Calculated properties

Q: What does GGA-PBE give for MgMn5S3Se3 [P3m1] (+3% biaxial strain in the (10-10) plane, other dimensions held)?
A: The mean distance to the nearest neighbour is 2.526 Å, the shortest distance from Mn to its first shell of neighbours is 2.460 Å and the longest distance from Mn to its first shell of neighbours is 2.643 Å.

Task: estimate the GGA-PBEsol result for HfSiC2 [Cm] (+2.25% shear strain between [010] and [100]).
Answer: mean distance to the nearest neighbour 1.958 Å, shortest distance from Hf to its first shell of neighbours 2.104 Å and longest distance from Hf to its first shell of neighbours 2.222 Å

Task: estimate the GGA-PBE result for a sheet of WRe2S6.
Answer: mean distance to the nearest neighbour 2.385 Å, height between the outermost atoms 3.263 Å, lattice constant a 3.087 Å, lattice constant b 17.26 Å and mean distance from the Re site to its 6 nearest neighbours 2.404 Å

Task: estimate the GGA-PBE result for BaPd2PSb [P4mm] (+2% biaxial strain in the (001) plane, other dimensions held).
Answer: mean distance to the nearest neighbour 2.720 Å, shortest distance from Sb to its first shell of neighbours 2.676 Å and longest distance from Sb to its first shell of neighbours 2.781 Å

Q: What does GGA-PBEsol give for a sheet of B2PN (-3% biaxial strain in its plane)?
A: The mean distance to the nearest neighbour is 1.516 Å, the height between the outermost atoms is 0.000 Å, the shortest distance from B to its first shell of neighbours is 1.419 Å and the longest distance from B to its first shell of neighbours is 1.496 Å.

Task: estimate the GGA-PBEsol result for Mn2NiO3 [P-3m1] (-2.4% uniaxial strain along [0001], other dimensions held).
Answer: mean distance to the nearest neighbour 2.091 Å, shortest distance from O to its first shell of neighbours 2.064 Å and longest distance from O to its first shell of neighbours 2.169 Å

Q: What does r²SCAN give for Ag2ZnHgAs2S6 [P1] (on the lattice of Ag2CdHgAs2S6)?
A: The mean distance to the nearest neighbour is 2.351 Å and the mean distance from the Zn site to its 4 nearest neighbours is 2.391 Å.

Task: estimate the GGA-PBEsol result for Sr2HgCrS4 [P4/mmm] (+4.5% shear strain between [001] and [100]).
Answer: mean distance to the nearest neighbour 2.479 Å, shortest distance from Cr to its first shell of neighbours 2.265 Å and longest distance from Cr to its first shell of neighbours 2.266 Å

Q: What does rVV10 give for TaWSe4 [P-6m2] (on the lattice of TaWS4)?
A: The mean distance to the nearest neighbour is 2.561 Å and the mean distance from the Se site to its 3 nearest neighbours is 2.561 Å.

Task: estimate the GGA-PBEsol result for MgZnGa4O8 [F-43m] (on the lattice of MgZnAl4O8).
Answer: mean distance to the nearest neighbour 1.910 Å and mean distance from the Ga site to its 6 nearest neighbours 1.948 Å

Task: estimate the GGA-PBE result for PtNiCu2Al4 [Pmm2] (+6.75% shear strain between [001] and [010]).
Answer: mean distance to the nearest neighbour 2.549 Å, shortest distance from Pt to its first shell of neighbours 2.588 Å and longest distance from Pt to its first shell of neighbours 3.151 Å

Task: estimate the GGA-PBE result for ZnSnPAs [Pmm2] (+1% uniaxial strain along [010], other dimensions held).
Answer: mean distance to the nearest neighbour 2.477 Å, shortest distance from As to its first shell of neighbours 2.485 Å and longest distance from As to its first shell of neighbours 2.649 Å

Task: estimate the r²SCAN result for In5GaAs6 [P-4m2] (on the lattice of In5GaSb6).
Answer: mean distance to the nearest neighbour 2.803 Å and mean distance from the As site to its 4 nearest neighbours 2.812 Å

Task: estimate the DFT-LDA result for Sr2MnCoO6 [P4/mmm] (-2.4% biaxial strain in the (100) plane, other dimensions held).
Answer: mean distance to the nearest neighbour 1.976 Å, shortest distance from Mn to its first shell of neighbours 1.813 Å and longest distance from Mn to its first shell of neighbours 1.857 Å

Q: What does GGA-PBE give for Ga2Al2GeO8 [Cm] (+1.6% biaxial strain in the (001) plane, other dimensions held)?
A: The mean distance to the nearest neighbour is 1.858 Å, the shortest distance from Al to its first shell of neighbours is 1.790 Å and the longest distance from Al to its first shell of neighbours is 2.036 Å.

Q: What does GGA-PBE give for RhAg2Cu2Al5 [Cm] (+3% shear strain between [001] and [010])?
A: The mean distance to the nearest neighbour is 2.532 Å, the shortest distance from Ag to its first shell of neighbours is 2.611 Å and the longest distance from Ag to its first shell of neighbours is 2.930 Å.